Computed values

| crystal | symmetry | system | theory | ²⁷Al CQ [MHz] | integrated spin magnetization in the atom's Voronoi volume [electrons] |
|---|---|---|---|---|---|
| alpha-aluminium oxide | - | Rh interstitial, charge 0, spin 1/2, about C1 symmetry, nucleus: Al with 6 O at 1.85 to 1.97 Å, 3.99 Å from the atom with the most spin | DD-PBE0 on HSE06 geometries | 1.84 | 0.005 |
| wurtzite aluminum nitride | P6₃mc | Zn on the Al site neighboring Zn on the Al site, charge -1, spin 1/2, about Cs symmetry, nucleus: Al with 4 N at 1.87 to 1.91 Å, 4.36 Å from the atom with the most spin, mean of 2 alike | DD-PBE0 on HSE06 geometries | 3.20 | 0.002 |